{"formula": "Sn substituting for In, with extra H, close to the interface of amorphous Al2O3 with bixbyite-type In2O3(001)", "case": "3.7 Å into the bixbyite In2O3 from interface 1", "xc": "HISS", "remark": "one site in one model; not checked against measurements", "reaction energy of defect passivation against H2 molecules, with E_F half the band gap below the conduction band edge of bixbyite-structured In2O3 (negative for an exothermic reaction) [eV]": -1.08}
{"formula": "zinc-blende GaAs", "sg": "F-43m", "case": "Ti on Ga's site, charge +1, no free-carrier scattering", "xc": "PBEsol (partly with r2SCAN force constants) + T-matrix and Boltzmann transport", "remark": "the same calculation in r2SCAN missed its lab check on dopants that give free carriers; the defect's scattering is probably a little low; from a small supercell, whose images affect the defect strongly", "κ_L at 300 K with 1 × 10¹⁷ defects/cm³ [W/(m K)]": 35.9, "lattice thermal conductivity κ_L (300 K, 1e18 defects/cm³) [W/(m K)]": 35.6, "phonon thermal conductivity at 300 K and a defect density of 1 × 10¹⁹ cm⁻³ [W/(m K)]": 32.7, "lattice contribution to the thermal conductivity at 300 K with 1 × 10²⁰ defects per cm³ [W/(m K)]": 21.8, "κ_L at 300 K with 1 × 10²¹ defects/cm³ [W/(m K)]": 9.56}
{"formula": "Ge in place of one Ir atom 4.6 Å below the stepped Ir(211) surface", "xc": "BEEF-vdW on rescaled rev-vdW-DF2 geometries", "remark": "the same calculation in rev-vdW-DF2 missed its lab check on pure metals", "substitutional energy of Ge at the Ir site (μ_Ge and μ_Ir from the pure solids) [eV]": 0.56}
{"formula": "hydroxylated monoclinic ZrO2(-111), with 4.5 bridging OH per nm²", "case": "bis(ethylcyclopentadienyl)ruthenium adsorbed on a full inhibitor layer of ethanol (bound by EtOH + OH* → C2H5O* + H2O; 4.5 per nm²), 1.33 nm² cell, gas at 10 Pa", "xc": "transition-state theory on rev-vdW-DF2//r2SCAN+rVV10", "remark": "not checked against measurements; with estimated vibrations", "log10 of the equilibrium site occupancy (fraction of sites) by the intact molecule at 250 °C, neglecting reactions": -9.4}
{"formula": "Al (aluminum)", "sg": "#225", "case": "in shear on (110) along [001], other stresses relaxed", "xc": "r2SCAN", "lowest phonon frequency at 17.5% shear strain (small-supercell wavevectors, translational modes excluded, negative if imaginary) [THz]": 2.07}
{"formula": "single Ru adatom on C-covered Cu(100) (θ_C = 0.25 ML)", "xc": "r2SCAN+rVV10", "remark": "not checked against measurements; the adatom is metastable, as it's lower once it enters or rearranges the surface; the added element's arrangement is assumed", "adatom migration barrier for hopping in the most favorable direction [eV]": 0.424}
{"formula": "otherwise H-covered Ge (001)-2×1 surface with −1.5% in-plane lattice strain", "case": "reaction Cl* + H* → HCl(g) (recombinative desorption) with one atom from each of two neighbouring top atoms that aren't dimerised (GeH-Cl and GeH-H), 2.48 nm² cell", "xc": "RPBE//r2SCAN+rVV10", "remark": "not checked against measurements", "reaction energy including product desorption [eV]": 0.09, "ΔE_rxn (adsorbed products, before desorption) [eV]": 0.16, "product desorption energy [eV]": -0.07}
{"formula": "gas-phase dissociative ionization e⁻ + Si(NMe2)2(OMe) → Si(NMe2)(OMe) + NMe2⁺ + 2 e⁻", "xc": "r2SCAN-D4//ωB97X-D3(BJ)", "remark": "not checked against measurements; a ground state's spin is unsure; the ion is taken intact, though it has a lower isomer", "0 K thermochemical limit for the reaction [eV]": 10.52}
{"formula": "bixbyite In2O3", "sg": "Ia-3", "case": "Co on In's site, charge 0, spin 2, on the In site with 6 O at a mean 2.18 Å, about S6 symmetry, nucleus: O with 1 Co at 2.06 Å and 3 In at 2.16 to 2.23 Å, 2.06 Å from the atom with the most spin, mean of 6 alike", "xc": "r2SCAN on HSE06 geometries", "Voronoi atomic spin population ρ [electrons]": 0.126}
{"formula": "SiH2Cl2 adsorbed on silicon (100)-(2×1) with one NH2 and one H on every dimer, the NH2 groups lined up on the same side of the row", "case": "coverage 0.85 per nm², reacted: split into SiNH4Cl (with NH2 from the surface, unbound) and Cl (on Si), 1 Si-Cl bond opened", "xc": "RPBE-D3//r2SCAN+rVV10", "remark": "not checked against measurements; other products may be lower", "reactive adsorption energy from the gas (negative if exothermic) [eV]": -0.74}
{"formula": "α-aluminum oxide", "case": "aluminum-site beryllium, charge -1, Be relaxed off the site, no free-carrier scattering, 1e20 defects/cm³, 300 K, relaxation-time approximation", "xc": "PBEsol (partly with r2SCAN force constants) + T-matrix and Boltzmann transport", "remark": "the same calculation in r2SCAN missed its lab check on dopants that give free carriers; the defect's scattering is probably a little low", "upper cutoff frequency for 50% of the cumulative phonon thermal conductivity [THz]": 4.3, "phonon mean free path (MFP) at which cumulative κ reaches 50% of the total [nm]": 49}
{"formula": "the gas-phase dissociative ionization e⁻ + Ta(NEt2) → Ta⁺ + NEt2 + 2 e⁻", "xc": "B2GP-PLYP-D3(BJ)//ωB97X-D3(BJ)", "remark": "not checked against measurements; spin-contaminated; an atom's spin-orbit lowering may be too small", "0 K thermochemical limit for the reaction [eV]": 11.21}
{"formula": "wurtzite GaN", "sg": "P63mc", "case": "Mn on Ga's site next to a vacancy of Ga, net spin 3 μB at charge -2 and 4 μB at charge -3", "xc": "HSE06", "remark": "such energies were too low in their lab check", "E_em for electron capture at q = -2 (vertical, if radiative) [eV]": 0.18, "Franck-Condon photoionization energy for electron release from charge -3 [eV]": 1.50, "vertical photoluminescence energy for hole capture at charge -3 [eV]": 1.71, "vertical excitation energy from the VBM to the defect level, initial charge state -2 [eV]": 3.03}
{"formula": "HfO2:Y,Nb (12.5 and 12.5 cat%, respectively) in the monoclinic P21/c phase", "case": "stress-free, one quasi-random Hf24Y4Nb4O64 cell", "xc": "r2SCAN+rVV10", "theoretical density [g/cm³]": 9.051, "effective frequency of the polar lattice vibrations [cm^-1]": 334}
{"formula": "gaseous H2S", "case": "name: hydrogen sulfide", "xc": "PBE0-D3(BJ)//ωB97X-D3(BJ)", "remark": "not checked against measurements", "adiabatic ionization energy [eV]": 10.31}
{"formula": "a-SiO2 with an OH site density of 4.1 sites/nm²", "case": "reaction O-[C8H11O2Si]* + HfCl4 → O-HfCl3* + [C8H11O2Si]Cl at a full inhibitor layer of trimethoxy(phenyl)silane (bound by SiPh(OMe)3 + H* → SiC8H11O2* + CH4O; 2.1 per nm²), 1.45 nm² cell, gas at 10 Pa", "xc": "transition-state theory on rev-vdW-DF2//r2SCAN+rVV10", "remark": "not checked against measurements; one patch of a glass that a learned potential made; the slab has a lower form; with estimated vibrations", "log10 of the forward rate constant from the adsorbed state (s⁻¹) at 250 °C": -10.7}
{"formula": "amorphous Ga2O3", "case": "Ga atom (neighbours O at 1.78, 1.80, 1.84 and 1.88 Å; nearest metal Ga at 3.01 Å; 2.28 Å from the defect) at an O vacancy (charge +1; the missing O was bonded to 3 Ga; nearest metals Ga at 1.5 Å, Ga at 1.8 Å, Ga at 2.3 Å, Ga at 3.2 Å and Ga at 3.3 Å)", "xc": "r2SCAN", "remark": "not checked against measurements; a learned potential made the glass; this method's Ga and In couplings were 30 to 70% too small in two measured radicals; the isotropic part lacks core polarization; this form is never the stable one in HSE06", "⁶⁹Ga isotropic hyperfine coupling constant [MHz]": -30.0, "smallest-magnitude ⁶⁹Ga A-tensor principal value [MHz]": -29.0, "⁶⁹Ga hyperfine principal value (intermediate in magnitude) [MHz]": -30.2, "⁶⁹Ga HFC tensor principal value of greatest magnitude [MHz]": -30.8}
{"formula": "wurtzite ZnO doped with 66.7% Mg on the cation sites", "case": "(0001) film at -2% biaxial strain, one quasi-random Mg32Zn16O48 cell, uniform polarization reversal through the layered hexagonal structure", "xc": "PBEsol", "remark": "the same calculation in r2SCAN+rVV10 missed its lab check; real films switch at far lower fields", "intrinsic coercive field from max. dE/dP along the path, forward switching [MV/cm]": 30.4, "backward intrinsic coercive field (maximum-slope estimate from the switching path) [MV/cm]": 30.6}
{"formula": "cyclo[CH(O)CHCHCHCHCH]* + O* → cyclo[CCHCH(O)CHCHCH]* + OH* on Ru(10-15)", "xc": "rev-vdW-DF2", "C–H distance in the transition state, breaking bond [Å]": 1.41, "H–O distance in the transition state, forming bond [Å]": 1.20, "imaginary frequency of the transition state (magnitude, rigid slab) [cm^-1]": 1340, "net Bader charge on the adsorbate in the activated complex [e]": -1.58, "zero-point energy contribution to the forward activation barrier [eV]": -0.16}
{"formula": "bare CoSi2(111), ending in a Si-Co-Si trilayer", "case": "surface Si atom (bonded to 3 Co and 2 Si, and to Co of the adsorbate; 0.1 Å below the adsorbate-free surface's top heavy atom) beside intact adsorbed Co(CO)3(NO), coverage 0.91 per nm²", "xc": "r2SCAN on r2SCAN+rVV10 geometries", "remark": "at best metastable, as a reacted form is lower", "initial-state Bader charge of Si (no core hole) [e]": 0.59, "atoms-in-molecules (AIM) charge on Si with the core vacancy present and its charge counted [e]": -0.40}
{"formula": "fcc Cu(111)/C/hcp Ru(0001) interface (6.8 interlayer atoms/nm²)", "case": "listed from the bottom up, matched at 13:12 surface cells, strained by up to 1.4%, each crystal's close-packed rows turned from the last one's by 16°", "xc": "PBEsol", "remark": "the same calculation in r2SCAN missed its lab check; an idealized interface", "work of separation W_sep at the weakest plane [J/m²]": 3.12}
{"formula": "rock salt AlN with Hf on 4.17% of the cation sites and C on 4.17% of the anion sites", "case": "stress-free, one quasi-random Al46Hf2C2N46 cell", "xc": "r2SCAN+rVV10", "remark": "the same calculation in HSE06 missed its lab check", "calculated band gap (counting any defect levels) [eV]": 3.58}
{"formula": "gas-phase dissociative ionization e⁻ + HfCl(OMe)3 → HfCl(OMe)2 + OCH3⁺ (rearranged) + 2 e⁻", "xc": "r2SCAN-D4//ωB97X-D3(BJ)", "remark": "not checked against measurements", "0 K thermochemical limit for the reaction [eV]": 12.38}
{"formula": "Mo(110), with half a layer of O in threefold hollows (2×1)", "case": "F atom (bonded to H, and to Mo of the surface; donating an H bond to O) of intact adsorbed HF, coverage 0.89 per nm²", "xc": "r2SCAN+rVV10", "remark": "at best metastable, as a reacted form is lower", "d(F–H) [Å]": 0.98, "d(F–Mo_surf) [Å]": 2.39, "hydrogen-bond distance from the donated H to the O acceptor [Å]": 1.53, "height above the topmost non-hydrogen atom of the adsorbate-free surface [Å]": 1.2}
{"formula": "m-hafnia", "case": "interstitial cobalt atom, in its lowest form at each charge", "xc": "HSE06", "remark": "not checked against measurements", "charge-state transition level (2+/+) referenced to the VBM [eV]": 3.05, "pressure coefficient of the (+2/+1) transition level relative to the valence band maximum [meV/GPa]": 2, "pressure coefficient of E_C − ε(+2/+1) [meV/GPa]": -2}
{"formula": "gaseous OsI", "case": "name: osmium monoiodide", "xc": "PBE0-D3(BJ)//ωB97X-D3(BJ)", "remark": "not checked against measurements; includes a large, rough spin-orbit shift; not a one-electron transition, so may not be a spectrum's first strong band", "IP_vert [eV]": 8.07}
{"formula": "amorphous 1:2:1 indium-gallium-zinc oxide", "case": "O atom (bonded to 2 Ga and 1 Zn; 3.19 Å from the defect) at interstitial H (charge -1; as a hydroxyl; nearest metals Ga at 2.5 Å, Ga at 2.6 Å, Zn at 2.6 Å, In at 2.8 Å and Ga at 2.8 Å)", "xc": "r2SCAN", "remark": "such values missed their lab check; a learned potential made the glass; it may ionize in a larger cell; metals trap two of the electrons, and in HSE06 such forms are almost never as stable as charge +1", "C_Q (e²qQ/h) of ¹⁷O [MHz]": 4.79, "η_Q": 0.38}
{"formula": "intermediate in the aqueous cleavage of the Si-N bond of Si(NH2)2F-NHSiH3 (a cluster model of silicon nitride) by HF", "case": "no further explicit waters, etchant at 1 mol/L, associative path; at this point: adduct", "xc": "ωB97M-V/SMD//B3LYP-D4", "Si–N(leaving group) Wiberg bond index": 0.36, "intrinsic atomic orbital (IAO) charge on the Si center [e]": 1.85, "leaving-nitrogen IAO charge [e]": -0.95}
{"formula": "Nb(110) with 3.3 Cl per nm² on its terrace", "case": "etch step *NbOCl + *Cl → NbOCl2(g) (the Nb is an adatom, and takes Cl from the terrace), 1.23 nm² cell", "xc": "rev-vdW-DF2//r2SCAN+rVV10", "remark": "not checked against measurements; the open-shell product is less sure", "overall barrier including desorption (largest rise from any state to a later one) [eV]": 5.33}
{"formula": "neutral I atom interacting with a neutral W atom in vacuum", "case": "lowest electronic state found, positive if the W end is positive", "xc": "scalar-relativistic r2SCAN", "electric dipole moment at an internuclear distance of 1.5 Å [D]": -0.06, "electric dipole moment at an internuclear distance of 1.6 Å [D]": 0.23, "electric dipole moment at an internuclear distance of 1.8 Å [D]": 0.86, "electric dipole moment at an internuclear distance of 2 Å [D]": 1.22, "electric dipole moment at an internuclear distance of 2.2 Å [D]": 1.67, "electric dipole moment at an internuclear distance of 2.4 Å [D]": 2.26}
{"formula": "clean Cu(111) compared with amorphous SiO2 with an OH density of 4.1 nm⁻²", "case": "initial uptake of HfCl4 after the inhibitor acetic acid (100 Pa; a full layer wherever it stays), precursor at 10 Pa", "xc": "transition-state theory on r2SCAN+rVV10 (no better than guessing on published processes)", "remark": "this method missed its lab check on sticking probabilities; first steps on ideal surfaces, not a film's selectivity; one patch of a glass that a learned potential made; the limits are for a further step that takes 1 s or no time; the slab has a lower form; this approach missed its lab check on selectivity; uptake on Cu(111) is rough; uptake on SiO2 may be too low", "lower bound on log10 of the ratio of uptake rates, Cu(111) to SiO2, at 150 °C": 0.0, "maximum log10 ratio of uptake rates, Cu(111) over SiO2, at 150 °C (upper bound)": 2.5}
{"formula": "bare W(110)", "case": "reaction Mo(CO)6 → Mo(CO)5* + CO* at a full inhibitor layer of benzenethiol (bound by PhSH → C6H5* + S* + ½ H2; 2.0 per nm²), less one molecule per cell,, 1.48 nm² cell, gas at 10 Pa", "xc": "transition-state theory on rev-vdW-DF2//r2SCAN+rVV10", "remark": "not checked against measurements; an upper limit; other bonds change too; with estimated vibrations", "log10 of the site-normalised net rate (s⁻¹) at 150 °C, parallel reactions not considered": 4.2, "log10 of the site-normalised net rate (s⁻¹) at 250 °C, parallel reactions not considered": 4.2, "log10 of the site-normalised net rate (s⁻¹) at 350 °C, parallel reactions not considered": 4.1}